Calculated properties

Compound	Symmetry	Theory	Calculated bandgap energy [eV]
Ag3 Ge3 P6 Sn2	I-43m, No. 217	HSE06	0.47
Al6 Be6 C3 S4 Se5	P1, No. 1	HSE06	2.50
Al2 Ge1 Sb4 Zn1	I-42m, No. 121	HSE06+D3	0.90
InGa5N6	Pmn21	HSE06	2.62